Computed values

r2SCAN gives the 24 Ga atoms in amorphous 3:2:1 indium-gallium-zinc oxide (defect-free, quenched sample 7) (remark: not checked against measurements; a learned potential made the glass) a standard deviation of the initial-state Ga 1s core-level shift across atoms of 0.25 eV, a minimum initial-state Ga 1s binding energy shift relative to the mean of -0.46 eV and a largest positive deviation of the initial-state Ga 1s core-electron binding energy (CEBE) from its mean over the atoms of 0.48 eV.

r2SCAN predicts that the 24 Ga atoms in amorphous gallium zinc oxide with an atomic Ga:Zn ratio of 1:2 (defect-free, quenched sample 7) (remark: not checked against measurements; a learned potential made the glass) has a standard deviation of the initial-state Ga 1s core-level shift across atoms of 0.30 eV, a minimum initial-state Ga 1s binding energy shift relative to the mean of -0.48 eV and a largest positive deviation of the initial-state Ga 1s core-electron binding energy (CEBE) from its mean over the atoms of 0.58 eV.